CuCN (P6mm), on the lattice of AuCN by DFT-LDA -> effective mass of electrons 0.56 m_e